Computed values

ZnNiRuY<sub>2</sub> in Imm2, no. 44 by DFT-HSE06 => DOS near E<sub>F</sub> (about ±0.2 eV) 0.459 states/eV per atom, isotropic shear modulus μ (Hill approximation) 33.03 GPa, Hill-averaged Young's modulus 89.22 GPa, Poisson's ratio ν<sub>H</sub> in the Hill approximation 0.351, v<sub>L</sub> (polycrystal) 4.533 km s⁻¹, aggregate shear-wave velocity V<sub>S</sub> 2.174 km s⁻¹
GaPtPdTi in F-43m, no. 216 by DFT-r2SCAN => DOS near E<sub>F</sub> (about ±0.2 eV) 0.728 states/eV per atom, mean carrier speed at the Fermi energy 3.386 10⁵ m/s
YHfZn4 in P4/mmm by r²SCAN+SOC => DOS near E<sub>F</sub> (about ±0.2 eV) 0.533 states/eV per atom
C54-TiSi<sub>2</sub>, -0.8% biaxial strain parallel to (100) by DFT (LDA) => DOS near E<sub>F</sub> (about ±0.2 eV) 0.367 states/eV per atom